Computed values

Compound	System	Theory	Remark	Quadrupole coupling C_Q of ¹¹⁵In [MHz]
amorphous InGaZnO4 generated with a cooling rate of 3 K/ps	In atom (bonded to 6 O; to 5 O without the defect; 3.09 Å from the defect) at an O vacancy (charge 0; the missing O was bonded to 3 In and 1 Zn; nearest metals Zn at 1.7 Å, In at 1.8 Å, In at 2.6 Å, In at 3.1 Å and In at 3.3 Å)	HSE06 on r2SCAN geometries	such values missed their lab check, which had only other elements; a learned potential made the glass	285